crystal	space group	system	theory	remark	result
melt-quenched amorphous InGaZnO4 (quench rate 270 K/ps)	-	O atom (bonded to 1 In and 2 Ga; to 2 In and 2 Ga without the defect; 3.89 Å from the defect) at an O vacancy holding one H (charge +1; as H on metal; the missing O was bonded to 1 In, 1 Ga and 2 Zn; nearest metals Ga at 1.9 Å, Zn at 2.4 Å, Zn at 2.5 Å, In at 2.8 Å and Ga at 3.3 Å)	DFT-r2SCAN	such values missed their lab check; a learned potential made the glass	quadrupole coupling C_Q of ¹⁷O 4.64 MHz; field-gradient asymmetry η 0.23
gaseous SiMe2F	-	name: fluorodimethylsilicon	ωB97M-V//ωB97X-D3(BJ)	not checked against measurements	vertical ionization energy 7.78 eV; adiabatic ionization energy 6.60 eV; vertical electron affinity 0.57 eV; anion vertical detachment energy 1.75 eV
Al substituting for Ni at the asymmetric 35.4° grain boundary (1 -4 1)/(-11 -4 5) (Σ27) in CsCl-type NiAl	-	lowest arrangement found, 1.92 antisite atoms per nm²	LAK + Landauer transport	the same calculation in r2SCAN missed its lab check on pure metals' clean boundaries; includes any change in the boundary's own structure	specific resistance added to the clean boundary's -0.028 fΩ m²
beta-Si3N4	P63/m	C on N's site next to interstitial H, charge -1, spin 1/2, on the N site with 3 Si at a mean 1.74 Å, about Cs symmetry, nucleus: N with 3 Si at 1.70 to 1.73 Å, 1.73 Å from the atom with the most spin	DD-PBE0 on HSE06 geometries	this charge is never the stable one	isotropic ¹⁴N hyperfine coupling a 57.2 MHz; axial ¹⁴N hyperfine coupling b (A∥ = a + 2b) 2.25 MHz; quadrupole coupling eQVzz/h of ¹⁴N -1.76 MHz; net spin on the atom (in its Voronoi cell) 0.074 electrons
diamond cubic silicon	Fd-3m	O–Au defect pair (O_i–Au_Si), charge 0, spin 1/2, about Cs symmetry, nucleus: Si with 3 Si at 2.33 to 2.40 Å and 1 Au at 2.37 Å, 4.11 Å from the atom with the most spin	r2SCAN on HSE06 geometries	the isotropic part lacks core polarization	isotropic ²⁹Si hyperfine coupling a 15.3 MHz; axial ²⁹Si hyperfine coupling b (A∥ = a + 2b) 0.60 MHz
(111) ISF in fcc Ag0.917Mg0.083 solid solution with random site occupancy	-	no segregation	RPBE on r2SCAN geometries	the same calculation in r2SCAN missed its lab check	fault energy 8.2 mJ/m²
gaseous CHF2CN	-	name: difluoroacetonitrile	PBE0-D3(BJ)//ωB97X-D3(BJ)	not checked against measurements; the ion is at best metastable; a dipole-bound anion wouldn't show in this basis	adiabatic electron affinity (the anion is much stretched) -0.05 eV
the gas-phase reaction GaH2(SiH3) → GaH + SiH4	-	-	r2SCAN-D4//PBE0-D3(BJ)	not checked against measurements	reaction enthalpy at 298 K 89.5 kJ/mol
gas-phase reaction AlH3(NH2Me) → AlH3 + MeNH2	-	-	a collision-limit estimate on ωB97M-V//PBE0-D3(BJ)	not checked against measurements	log10 of an upper bound on the high-pressure rate constant in s⁻¹ (200 °C) 3.2; log10 of an upper bound on the high-pressure rate constant in s⁻¹ (300 °C) 5.6; log10 of an upper bound on the high-pressure rate constant in s⁻¹ (400 °C) 7.3
Ru(0001) with a terrace O coverage of 1.0 nm⁻²	-	etch step *RuO2 + *O → RuO3(g) (the Ru is an adatom, and takes O from the terrace), 1.01 nm² slab cell	r2SCAN+rVV10	not checked against measurements; a higher saddle may lie on the way	activation barrier 1.20 eV; reverse barrier (from the adsorbed products) 0.04 eV; overall barrier (largest rise from any state to a later one, desorption included) 6.19 eV
m-hafnium oxide	-	oxygen divacancy (V_O–V_O), ground-state structure at each charge state q	DD-r2SCAN	not checked against measurements	relaxation volume (charge -1, Fermi level at the valence band top) -1.3 Å³; relaxation volume (charge -1, Fermi level at the conduction band bottom) -2.5 Å³
gas-phase dissociation SiMe2Cl2 → SiMe2Cl + Cl	-	-	PBE0-D3(BJ)//ωB97X-D3(BJ)	not checked against measurements	bond dissociation energy at 0 K 4.83 eV
Ar + Rh system (two neutral atoms in free space)	-	lowest state found, referenced to the free atoms	scalar-relativistic r2SCAN	not checked against measurements	interaction energy (0.6 Å apart) 839.5 eV; interaction energy (0.7 Å apart) 507.1 eV; interaction energy (0.8 Å apart) 301.6 eV; interaction energy (0.9 Å apart) 181.0 eV; interaction energy (1 Å apart) 112.0 eV; interaction energy (1.1 Å apart) 71.54 eV
molybdenum	Im-3m	free-standing 0.73 nm thick (111) film, slab of 8 atomic layers, ordered Cl adlayer (5.8 atoms/nm²) on the top surface	RPBE on rescaled r2SCAN geometries	-	density of states at the Fermi level (per atom of the conductor) 0.939 states/(eV atom)
bixbyite indium oxide	Ia-3	As substituting for O (As_O)	r2SCAN with HSE06 band edges	a further charge may be stable; this method missed its lab check	highest stable charge 5 e; lowest stable charge 0.00 e
a-In–Ga–Zn–O with cation ratio In:Ga:Zn = 1:2:1	-	Zn atom (bonded to 4 O; 3.49 Å from the defect) at an O vacancy holding two H (charge 0; as two H on metals; the missing O was bonded to 1 In, 2 Ga and 1 Zn; nearest metals Ga at 1.8 Å, Ga at 2.1 Å, In at 2.1 Å, Zn at 2.6 Å and Zn at 3.6 Å)	HSE06 on r2SCAN geometries	such values missed their lab check; a learned potential made the glass	quadrupole coupling C_Q of ⁶⁷Zn -22.7 MHz